Calculated properties

Ru3YSi2 (P6/mmm), under biaxial strain of -2% in the (0001) plane by DFT (PBEsol) -> energy relative to the unstrained structure 9.854 meV atom⁻¹, average of the two in-plane principal stresses (tension taken as positive) -4.516 GPa